DFT results

Q: What does PBE give for ScAlIn$_{2}$N$_{4}$ (P2/m) (1 + 1 superlattice)?
A: The calculated band gap is 0.8 eV.